Calculated properties

[RPBE] Mn diffusion along the Σ7 (111) twist grain boundary in fcc Cu (remark: the same calculation in r2SCAN missed its lab check): migration barrier of the pair of substitutional Mn and a vacancy on Cu sites (along [3-2-1]) = 1.03 eV, migration barrier of the pair of substitutional Mn and a vacancy on Cu sites (along [14-5]) = 1.03 eV